Computed values

We ran r²SCAN + spin-orbit coupling on AlGaTeS (P3m1) and found that its magnitude of the valence-band spin splitting is 0.00 meV, its conduction band spin-splitting energy is 0.00 meV and its coefficient α of the linear-in-k spin splitting in the conduction band is 0.06 eV Å.

When AlNbPt$_2$ (P4/mmm) is calculated with DFT-r2SCAN, the orbital-resolved DOS at E$_F$ for Pt 5d (eV⁻¹ per Pt atom) is 0.45, the orbital-resolved DOS at E$_F$ for Nb 4d (eV⁻¹ per Nb atom) is 1.05 and the orbital-resolved DOS at E$_F$ for Al 3p (eV⁻¹ per Al atom) is 0.22.